Q: What does HSE06 hybrid DFT give for scheelite LaNbO4 (101) (t_film = 4.9 Å)?
A: The surface energy σ is 0.77 J m⁻².

Task: estimate the r²SCAN+SOC result for YPtAg2 (100) in I4/mmm (t_film = 4.0 Å).
Answer: average DOS within approximately ±0.2 eV of the Fermi level 0.620 states/eV per atom